the first transition state in the aqueous cleavage of the Mo-O bond of MoO2(OH)-OMoO2OH (a cluster model of MoO3) by H3PO4, 1 further explicit water, etchant at 1 mol/L, a path on which the metal first binds the new group; at this point: Mo-O forms
functional: B3LYP-D4/C-PCM
length of the Mo–O bond to the leaving group: 1.885 Å
absolute value of the imaginary frequency: 89 cm-1
Mo-O distance (forming bond): 2.970 Å
∠(forming bond, bond to LG): 74 degrees